Calculated properties

Task: estimate the transition-state theory on RPBE//r²SCAN+rVV10 result for the reaction H(g) + F* → HF(g) (abstraction by a radical) at a surface Si atom on F-covered Si(111) (1.15 nm² cell) (remark: r2SCAN+rVV10 missed its lab check on barriers).
Answer: log10 of the rate of crossing the barrier in s⁻¹ (from the gas at 1 Torr, per free site, 400 °C) 1.3, log10 of the rate of crossing the barrier in s⁻¹ (from the gas at 1 Torr, per free site, 600 °C) 2.7, log10 of the rate of crossing the barrier in s⁻¹ (from the gas at 1 Torr, per free site, 800 °C) 3.6 and log10 of the rate of crossing the barrier in s⁻¹ (from the gas at 1 Torr, per free site, 1000 °C) 4.2

Q: What does transition-state theory on r²SCAN+rVV10 give for the reaction O-Ti(C5H5)(NMe2)2* + O3 → O-Ti(NMe2)2(C5H5O3)* (oxidant's insertion; following O-H* + TiCp(NMe2)3 → O-Ti(C5H5)(NMe2)2* + HNMe2; the grafted Ti is bonded to one O of the surface) on α-cristobalite SiO2(101) terminated by 4.9 non-geminal single silanol groups per nm² (1.63 nm² supercell) (remark: not checked against measurements; a higher saddle may lie on the way; one determinant describes ozone poorly)?
A: The log10 of the rate of crossing the barrier in s⁻¹ (from the gas at 1 Torr, per free site, 300 °C) is 3.2 and the log10 of the rate of crossing the barrier in s⁻¹ (from the gas at 1 Torr, per free site, 400 °C) is 2.9.

Task: estimate the transition-state theory on HSE06-D3(BJ)//r²SCAN+rVV10 result for the etch step (*Ge)2(*GeI)GeI + H2O(g) → (*Ge)2(*GeI)Ge(OH) + HI(g) (H2O replacing I) on Ge(100)-(2×1), with one I on each dimer atom (1.28 nm² cell) (remark: r2SCAN+rVV10 missed its lab check on barriers).
Answer: log10 of the rate of crossing the barrier in s⁻¹ (from the gas at 1 Torr, per free site, 25 °C) -14.3, log10 of the rate of crossing the barrier in s⁻¹ (from the gas at 1 Torr, per free site, 250 °C) -7.5, log10 of the rate of crossing the barrier in s⁻¹ (from the gas at 1 Torr, per free site, 600 °C) -3.8, log10 of the rate constant of crossing the barrier in s⁻¹ (from the adsorbed state, 25 °C) -8.3, log10 of the rate constant of crossing the barrier in s⁻¹ (from the adsorbed state, 250 °C) 0.3 and log10 of the rate constant of crossing the barrier in s⁻¹ (from the adsorbed state, 600 °C) 4.8

Q: What does transition-state theory on RPBE//r²SCAN+rVV10 give for the etch step CH3F(g) → CH3 (on 2 Ni) + F (on 2 Ni) (CH3F breaking its C-F bond) on uncovered Ni(100) surface (0.96 nm² supercell) (remark: not checked against measurements; a lower path may exist)?
A: The log10 of the rate of crossing the barrier in s⁻¹ (from the gas at 1 Torr, per free site, 25 °C) is -18.9, the log10 of the rate of crossing the barrier in s⁻¹ (from the gas at 1 Torr, per free site, 250 °C) is -9.2 and the log10 of the rate of crossing the barrier in s⁻¹ (from the gas at 1 Torr, per free site, 600 °C) is -3.8.

Q: What does transition-state theory on ωB97M-V//r²SCAN+rVV10 give for the reaction H2O(g) + CH3* → OH* + CH4(g) (exchange with a surface group; the molecule's H atom bonds to the surface group's C atom, and the rest of the molecule stays on the surface) at a surface In atom on InN(0001) with co-adsorbed H on surrounding sites (θ_H = 0.75 ML, neighbouring In site occupied by H, cell area 1.30 nm²) (remark: not checked against measurements)?
A: The log10 of the rate of crossing the barrier in s⁻¹ (from the gas at 1 Torr, per free site, 400 °C) is 3.9, the log10 of the rate of crossing the barrier in s⁻¹ (from the gas at 1 Torr, per free site, 550 °C) is 3.6, the log10 of the rate of crossing the barrier in s⁻¹ (from the gas at 1 Torr, per free site, 700 °C) is 3.4, the log10 of the rate constant of crossing the barrier in s⁻¹ (from the adsorbed state, 400 °C) is 6.4, the log10 of the rate constant of crossing the barrier in s⁻¹ (from the adsorbed state, 550 °C) is 7.5 and the log10 of the rate constant of crossing the barrier in s⁻¹ (from the adsorbed state, 700 °C) is 8.2.

Task: estimate the transition-state theory on r²SCAN+rVV10 result for the ligand transfer F* + Al(CH3)3 → CH3* + AlF(CH3)2, which hands CH3 to a top La atom (originally bonded to 9 F; already with 2 CH3 in place of as many F) on (0001) LaF3 (1.33 nm² supercell) (remark: this method missed its lab check on barriers; a higher saddle may lie on the way; the barrier may be largely the molecule's release from another site; the products lie above the transition state).
Answer: log10 of the rate of crossing the barrier in s⁻¹ (from the gas at 1 Torr, per free site, 350 °C) -3.3, log10 of the rate constant of crossing the barrier in s⁻¹ (from the adsorbed state, 150 °C) -9.0, log10 of the rate constant of crossing the barrier in s⁻¹ (from the adsorbed state, 250 °C) -5.0 and log10 of the rate constant of crossing the barrier in s⁻¹ (from the adsorbed state, 350 °C) -2.2

Task: estimate the transition-state theory on ωB97M-V//r²SCAN+rVV10 result for the reaction MeOH → OMe* + H* (dissociative adsorption) on GaAs(110) clean surface (1.35 nm² supercell) (remark: r2SCAN+rVV10 missed its lab check on barriers).
Answer: log10 of the rate of crossing the barrier in s⁻¹ (from the gas at 1 Torr, per free site, 200 °C) -4.7, log10 of the rate of crossing the barrier in s⁻¹ (from the gas at 1 Torr, per free site, 300 °C) -3.5, log10 of the rate of crossing the barrier in s⁻¹ (from the gas at 1 Torr, per free site, 400 °C) -2.7, log10 of the rate constant of crossing the barrier in s⁻¹ (from the adsorbed state, 100 °C) -8.1, log10 of the rate constant of crossing the barrier in s⁻¹ (from the adsorbed state, 200 °C) -3.7 and log10 of the rate constant of crossing the barrier in s⁻¹ (from the adsorbed state, 300 °C) -0.8

Task: estimate the transition-state theory on HSE06-D3(BJ)//r²SCAN+rVV10 with a ωB97M-V cluster correction result for the etch step (*N)Si(OH)3 + H2O(g) → *NH + Si(OH)4(g) (H2O breaking the last Si-N back bond; once the site has reacted with 2 H2O; the site also has a dative bond to *NH2) on (10-10)-oriented β-Si3N4 covered by NH2 and NH species at respective areal densities of 4.5 and 4.5 per nm² (cell area 1.32 nm²) (remark: r2SCAN+rVV10 missed its lab check on barriers; a barrierless path may exist; a higher saddle may lie on the way; a lower path may exist).
Answer: log10 of the rate of crossing the barrier in s⁻¹ (from the gas at 1 Torr, per free site, 250 °C) -3.4, log10 of the rate of crossing the barrier in s⁻¹ (from the gas at 1 Torr, per free site, 600 °C) -1.1, log10 of the rate constant of crossing the barrier in s⁻¹ (from the adsorbed state, 25 °C) -7.7, log10 of the rate constant of crossing the barrier in s⁻¹ (from the adsorbed state, 250 °C) 0.9 and log10 of the rate constant of crossing the barrier in s⁻¹ (from the adsorbed state, 600 °C) 5.4